Computed values

At the r2SCAN+rVV10 level, the reaction O-SiHCl2* + OH → O-SiCl2* + H2O (hydrogen abstraction by a radical; following O-H* + SiHCl3 → O-SiHCl2* + HCl; the grafted Si is bonded to one O of the surface) on OH-terminated α-cristobalite SiO2(101) with 4.9 OH nm⁻² as single silanols (1.63 nm² cell) (remark: the saddle covers only a later part of the step) shows a zero-point correction to the activation barrier (from the start of the path) of 0.06 eV and a ZPE contribution to the barrier height measured from the separated reactants of 0.01 eV.